First-principles data

LiBaCuSiTe4 (space group I-4, tetragonal)
functional: HSEsol
average volume per atom: 30 Å3/atom

MgZn2F6 (space group P42/mnm)
functional: DFT-r2SCAN
average volume per atom: 11 Å3/atom

ScFeSi (space group Pnma, orthorhombic)
functional: DFT-r2SCAN
maximum on-site magnetic moment: 2.43 Bohr magnetons
volume magnetization μ0M: 0.00 T
abs(P(EF)): 0.00 %
E(lowest non-FM order) − E(FM): -38 meV per magnetic atom

MgPt4Sn7 (space group I-42m, tetragonal)
functional: DFT-PBEsol
computed band gap: 0.0 eV

(201)-oriented BaYGe surface (space group Pnma, orthorhombic)
functional: DFT-r2SCAN
surface energy σ: 0.6 J m-2

Cd2TeSe (space group R3m), (01-15) surface
functional: DFT-r2SCAN
remark: may be polar
surface energy σ: 0.4 J m-2

(001)-oriented orthorhombic BaGeO3 surface
functional: G₀W₀@r2SCAN, with the vacuum from r2SCAN
ionisation energy of the most stable surface (G₀W₀): 7.37 eV
EA (G0W0, most stable surface): 0.91 eV

ordered In0.5Al0.5Se (space group C2/c, monoclinic)
functional: DFT-r2SCAN
formation energy per atom: -0.8 eV/atom

V3O4 (space group I41md), (101) surface, on: cation
functional: r2SCAN+U
cation-site CO adsorption energy: -1.22 eV

KNa2SbO4 (space group P2/c, monoclinic)
functional: DFT-PBEsol
bulk modulus B: 70 GPa

FeNi2Zn (space group I4/mmm, tetragonal), elements: metals
functional: DFT-r2SCAN
formation energy of the most stable exchange antisite pair: 0.46 eV

HgSn4Se4 (space group C2/m, monoclinic)
functional: r2SCAN+rVV10
net spin moment: 0.0 μB/atom

WC (space group P6_3/mmc, hexagonal)
functional: DFT-r2SCAN
theoretical density: 15.90 g/cm3
energy of cohesion: 7.73 eV/atom
DOS at EF: 0.217 per eV per atom
observed: WC (P-6m2): density = 15.7 g/cm³ (pore-free), cohesive energy = 376 kcal/mol

KNb12C8Se8 (space group P-3m1)
functional: DFT-r2SCAN
shear modulus: 35 GPa
modulus of elasticity in tension: 88 GPa

(100)-oriented Cs2PdI2Cl4 surface (space group I4/mmm, tetragonal)
functional: DFT-r2SCAN
surface energy σ: 0.1 J m-2

LiCu15B16OSe31 (space group P1, triclinic)
functional: r2SCANh
net spin moment: 0.0 μB/atom

CdGeN2 (space group I-42d, tetragonal)
functional: DFT-r2SCAN
ionisation energy of a hydrogen-like donor: 15.0 meV
effective donor Bohr radius aD: 41.0 Å
ε_static (point-charge screening): 11.7

(001)-oriented RbLaSiO4 surface (space group Pnma, orthorhombic)
functional: DFT-r2SCAN
surface energy σ: 0.8 J m-2

NaBa2La(CN2)4 (space group P422, tetragonal)
functional: DFT-r2SCAN
theoretical density: 4.20 g/cm3
energy relative to competing phases: 42 meV/atom
energy of cohesion: 5.71 eV/atom

(11-20)-oriented Lu2ZrWRu4 surface (space group R-3m, rhombohedral)
functional: DFT-r2SCAN
surface energy σ: 2.1 J m-2

(11-21)-oriented ScCuGe surface (space group P-62m, hexagonal)
functional: DFT-r2SCAN
remark: on the CuGe side of (11−21), nearest to Sc
dissociation barrier of adsorbed NH3 (r2SCAN): 0.92 eV
ETS(NH3 dissociation, r²SCAN): -0.42 eV

Sr3TeO6 (space group P-1, triclinic)
functional: derived from HSE06, and from the study of self-trapping (r2SCAN, with the carrier's self-interaction removed), with any spin-orbit correction
computed electron polaron level relative to the valence band maximum, with any spin-orbit correction to Eg: 2.74 eV

(10-11)-oriented CuGe64 surface (space group R-3m, rhombohedral)
functional: DFT-r2SCAN
remark: on (10−11), next to Ge
r2SCAN energy of H2 fragments coadsorbed on neighboring sites: -1.02 eV

Ni14RuZn5N4 (space group P4/m, tetragonal)
functional: DFT-r2SCAN
net spin moment: 0.0 μB/atom